First-principles data

According to WC, MgAlInTe4 in Ama2 (remark: doubtful: it includes the strain energy of another functional's geometry) has an alloy formation enthalpy from the Ama2 parent compounds MgAl<sub>2</sub>Te<sub>4</sub> and MgIn<sub>2</sub>Te<sub>4</sub> of 2.505 meV per atom.